Calculated properties

The reaction O-H* + SiH2Cl2 → O-SiH2Cl* + HCl (first ligand exchange) on α-phase Al2O3(0001) surface after hydroxylation, with an areal density of bridging OH of 15.3 nm⁻² (1.37 nm² cell) was studied in ωB97M-V//r2SCAN+rVV10 (remark: not checked against measurements), where its energy of adsorption before reaction, with negative values for bound states equals -0.55 eV, its E_rxn (separated products vs. separated reactants) equals 0.06 eV, its reaction energy ΔE, separated reactants → separated products, at the most favorable site found equals -0.48 eV, its reaction energy from separated reactants to adsorbed products, before desorption equals -0.26 eV and its desorption energy of the volatile product equals 0.32 eV. Within HSE06-D3(BJ)//r2SCAN+rVV10, the etch step (*N)2(*NH)Ge(NH2) + HF(g) → (*N)2(*NH)GeF + NH3(g) (HF replacing NH2; Ge in place of the reacting Si atom) on (0001) surface of β-Si3N4 terminated by NH2 (6.0 nm⁻²) and NH (6.0 nm⁻²) (1.50 nm² cell) (remark: not checked against measurements) is found to have an energy change on adsorption of the intact reactant (negative if bound) of -0.74 eV, an energy of reaction for infinitely separated reactants and products of -0.53 eV, a reaction energy from separated reactants to adsorbed products of -0.86 eV and an E_des of the gaseous product of 0.32 eV. The reaction SbCl3(g) → SbCl2* + Cl* (dissociative adsorption) at the two atoms of one dimer (bare Si and bare Si) on otherwise Cl-passivated Si(001)-2×1 surface (2.36 nm² cell) was studied in HSE06-D3(BJ)//r2SCAN+rVV10 (remark: not checked against measurements), where its energy of adsorption before reaction, with negative values for bound states equals -0.64 eV and its reaction energy ΔE, separated reactants → product equals -2.89 eV. The reaction O-H* + HfCp(NMe2)3 → O-Hf(C5H5)(NMe2)2* + HNMe2 (first ligand exchange) on OH-terminated α-cristobalite SiO2(101), 4.9 single SiOH/nm² (1.63 nm² cell) was studied in RPBE//r2SCAN+rVV10 (remark: not checked against measurements), where its energy of adsorption before reaction, with negative values for bound states equals 0.19 eV, its E_rxn (separated products vs. separated reactants) equals -0.75 eV, its reaction energy ΔE, separated reactants → separated products, at the most favorable site found equals -0.83 eV, its reaction energy from separated reactants to adsorbed products, before desorption equals -0.14 eV and its desorption energy of the volatile product equals -0.62 eV. The reaction Si2H6(g) → Si2H5* + H* (dissociative adsorption; Si2H5 goes to the Ge atom and H to the Si atom) at the two atoms of one dimer (bare Si and bare Ge) on otherwise H-covered Si(001)-2×1 (2.36 nm² cell) was studied in HSE06-D3(BJ)//r2SCAN+rVV10 (remark: not checked against measurements), where its energy of adsorption before reaction, with negative values for bound states equals -0.67 eV and its reaction energy ΔE, separated reactants → product equals -2.45 eV. Within rev-vdW-DF2//r2SCAN+rVV10, the reaction O-H* + ZnEt2 → O-ZnEt* + C2H6 (first ligand exchange) on a-InGaZnO4 with 6.9 OH/nm² (1.16 nm² cell) (remark: not checked against measurements; one patch of a glass that a learned potential made) is found to have an energy of adsorption before reaction, with negative values for bound states of -0.93 eV, an E_rxn (separated products vs. separated reactants) of -1.34 eV, a reaction energy ΔE, separated reactants → separated products, at the most favorable site found of -1.53 eV, a reaction energy from separated reactants to adsorbed products, before desorption of -1.63 eV and a desorption energy of the volatile product of 0.28 eV. The reaction Si2H6(g) → SiH3* + SiH3* (dissociative adsorption; SiH3 goes to the P atom and SiH3 to the Si atom) at the two atoms of one dimer (bare Si and bare P) on otherwise H-passivated Si(001)-2×1 surface (2.36 nm² cell) was studied in HSE06-D3(BJ)//r2SCAN+rVV10 with a ωB97M-V cluster correction (remark: not checked against measurements), where its energy of adsorption before reaction, with negative values for bound states equals -0.56 eV. The etch step HBr(g) → Br (on 1 Ti) + H (on 1 O) (HBr splitting its H-Br bond, starting over Ti and O) on hydroxylated anatase-phase TiO2(001) at a terminal OH density of 4.7 nm⁻² (1.28 nm² cell) was studied in HSE06-D3(BJ)//r2SCAN+rVV10 (remark: not checked against measurements), where its energy of adsorption before the reaction step (negative if bound) equals -0.35 eV and its ΔE_rxn (separated reactants → product) equals -0.59 eV. Within rev-vdW-DF2//r2SCAN+rVV10, the reaction NH3 → NH2* + H* (dissociative adsorption) on (0001) face of ruthenium with 0.25 monolayer of atomic oxygen in a (2×2) superstructure on threefold hcp sites (1.01 nm² cell) (remark: not checked against measurements) is found to have an energy of adsorption before reaction, with negative values for bound states of -1.50 eV, a reaction energy ΔE, separated reactants → product of -0.32 eV and a product energy referenced to the separated reactants, at the energetically preferred site found of -0.95 eV. The reaction B2H6(g) → BH3* + BH3(g) (dissociative adsorption; one BH3 stays on the Si atom) at the two atoms of one dimer (bare Si and bare As) on otherwise H-passivated Si(001)-2×1 surface (2.36 nm² cell) was studied in r2SCAN+rVV10 (remark: not checked against measurements), where its energy of adsorption before reaction, with negative values for bound states equals -0.19 eV and its E_rxn (separated products vs. separated reactants) equals 1.14 eV. Within HSE06-D3(BJ)//r2SCAN+rVV10 with a ωB97M-V cluster correction, the etch step (*Ge)3GeH + HCl(g) → (*Ge)3GeCl + H2(g) (HCl replacing H) on slab of Ge(111) whose top-layer atoms are each capped with one H (1.25 nm² cell) (remark: not checked against measurements) is found to have an energy change on adsorption of the intact reactant (negative if bound) of -0.13 eV, an energy of reaction for infinitely separated reactants and products of -0.69 eV, a reaction energy from separated reactants to adsorbed products of -0.74 eV and an E_des of the gaseous product of 0.05 eV. Within HSE06-D3(BJ)//r2SCAN+rVV10, the ligand transfer F* + SiHCl(CH3)2 → Cl* + SiHF(CH3)2, which hands Cl to a top Zn atom (originally bonded to 4 F and 1 O) on fluorinated (10-10) facet of wurtzite-phase ZnO carrying 11.9 F per square nanometre (1.34 nm² cell) (remark: not checked against measurements; the surface is metastable, as it has a lower form) is found to have an energy of adsorption before the reaction step (negative if bound) of -0.58 eV, a reaction energy at infinite separation of both reactants and products of -0.95 eV, a reaction energy from the separated reactants to the adsorbed products, before desorption of -0.97 eV and an energy to desorb the gaseous product of 0.02 eV.